{"formula": "TbNiPtGe", "sg": "No. 14", "case": "spin polarization neglected", "xc": "GGA-PBE", "density [g/cm^3]": 11.55, "density of states at the Fermi level [per eV per atom]": 0.37}
{"formula": "Na2RuTaO6", "sg": "No. 14", "xc": "r²SCAN", "density [g/cm^3]": 6.29}
{"formula": "Rh5Cu2Ga3", "sg": "R-3m", "xc": "r²SCAN", "density [g/cm^3]": 10.74, "cohesive energy [eV atom⁻¹]": 4.85, "density of states at the Fermi level [per eV per atom]": 0.533}
{"formula": "Y2ZnSnBi", "sg": "P63/mmc", "xc": "r²SCAN", "density [g/cm^3]": 7.15, "signed distance to the hull of all other phases (positive above) [meV atom⁻¹]": 0, "cohesive energy [eV atom⁻¹]": 3.91, "density of states at the Fermi level [per eV per atom]": 0.15}
{"formula": "Li2RhPb", "sg": "No. 216", "xc": "r²SCAN", "density [g/cm^3]": 8.33, "signed distance to the hull of all other phases (positive above) [meV atom⁻¹]": -8, "cohesive energy [eV atom⁻¹]": 3.19, "density of states at the Fermi level [per eV per atom]": 0.46}
{"formula": "sodium yttrium oxide", "sg": "No. 194", "xc": "GGA-PBE", "density [g/cm^3]": 4.16, "signed distance to the hull of all other phases (positive above) [meV atom⁻¹]": 27, "cohesive energy [eV atom⁻¹]": 5.65}
{"formula": "Tl2HgBr4", "sg": "No. 4", "xc": "r²SCAN+rVV10", "density [g/cm^3]": 6.52, "signed distance to the hull of all other phases (positive above) [meV atom⁻¹]": 36, "cohesive energy [eV atom⁻¹]": 2.39}
{"formula": "CuC4N3", "sg": "No. 46", "xc": "r²SCAN+rVV10", "density [g/cm^3]": 2.37, "signed distance to the hull of all other phases (positive above) [meV atom⁻¹]": 445, "cohesive energy [eV atom⁻¹]": 5.74}
{"formula": "LiZnInP2", "sg": "No. 115", "xc": "r²SCAN", "density [g/cm^3]": 4.23, "signed distance to the hull of all other phases (positive above) [meV atom⁻¹]": 47, "cohesive energy [eV atom⁻¹]": 2.94}
{"formula": "BaPd3O6", "sg": "No. 12", "xc": "r²SCAN+rVV10", "density [g/cm^3]": 6.05, "cohesive energy [eV atom⁻¹]": 4.28}
{"formula": "BaLaCrO4", "sg": "No. 107", "xc": "r²SCAN+U", "density [g/cm^3]": 6.59, "signed distance to the hull of all other phases (positive above) [meV atom⁻¹]": 6}
{"formula": "Hf3Rh2C2", "sg": "No. 139", "xc": "r²SCAN", "density [g/cm^3]": 12.83, "signed distance to the hull of all other phases (positive above) [meV atom⁻¹]": 31, "cohesive energy [eV atom⁻¹]": 7.43, "density of states at the Fermi level [per eV per atom]": 0.19}
{"formula": "trisodium thioantimonite", "sg": "No. 161", "xc": "GGA-PBE", "density [g/cm^3]": 2.76, "cohesive energy [eV atom⁻¹]": 3.04}
{"formula": "LiRhPtAs", "sg": "No. 129", "xc": "r²SCAN", "density [g/cm^3]": 11.61, "signed distance to the hull of all other phases (positive above) [meV atom⁻¹]": 174, "cohesive energy [eV atom⁻¹]": 4.32, "density of states at the Fermi level [per eV per atom]": 0.51}
{"formula": "(POBr3)2(Br2)", "sg": "No. 2", "xc": "r²SCAN+D4", "density [g/cm^3]": 3.29, "signed distance to the hull of all other phases (positive above) [meV atom⁻¹]": 37}
{"formula": "PbCdI2Br2", "sg": "C2/m", "xc": "r²SCAN+rVV10", "density [g/cm^3]": 5.68, "signed distance to the hull of all other phases (positive above) [meV atom⁻¹]": 30, "cohesive energy [eV atom⁻¹]": 2.58}